Calculated properties

| Compound | Space group | System | Theory | Result |
|---|---|---|---|---|
| tetragonal ordered Hg<sub>0.2</sub>Zn<sub>0.8</sub>S<sub>0.2</sub>Se<sub>0.8</sub> | I-4m2, No. 119 | - | PBEsol | θ<sub>D</sub> from the mean sound velocity 243.9 K |
| cubic AlPd | P2<sub>1</sub>3, No. 198 | - | r2SCAN | D(E) averaged from about 0.2 eV below to about 0.2 eV above E<sub>F</sub> 0.256 states/eV per atom; Hill-averaged shear modulus G<sub>H</sub> 70.24 GPa; modulus of elasticity (Hill average) 184.7 GPa; elastic constant C<sub>11</sub> 267.1 GPa; elastic constant C<sub>12</sub> 115.4 GPa; elastic constant C<sub>44</sub> 66.73 GPa |
| monoclinic SnPdTeSe<sub>3</sub> | P2<sub>1</sub>, No. 4 | uniaxial [010] strain of -1% | r2SCAN | computed minimum direct energy gap 0.548 eV |
| orthorhombic VTe | Cmcm, No. 63 | -1% isotropic strain within the (001) plane | PBEsol+U | largest on-site spin moment 2.484 μB |
| trigonal VMnInF<sub>6</sub> | P312, No. 149 | uniaxial [11-20] strain of -3.6% | MACE-MPA-0 (machine-learned potential) | atomic volume 18 Å³ per atom |
| Lu4AsTe3 | Cmmm | - | PBEsol | D(E) averaged from about 0.2 eV below to about 0.2 eV above E<sub>F</sub> 0.389 states/eV per atom |
| orthorhombic Ir<sub>4</sub>V<sub>2</sub>Ti<sub>2</sub>ScY | C222, No. 21 | - | HSE06 | computed bandgap 0.0 eV |
| hexagonal SrO | P6<sub>3</sub>/mmc, No. 194 | +2% isotropic strain within the (11-20) plane | PET-OMat-S+D3(BJ) (machine-learned potential) | E<sub>strain</sub> 8.075 meV/atom; ⟨σ<sub>∥</sub>⟩ (tension positive) 3.650 GPa |